DFT-LDA run on CaCl2 (calcium chloride), two-dimensional crystal, +1.2% biaxial strain in its plane finished: ionization energy = 8.30 eV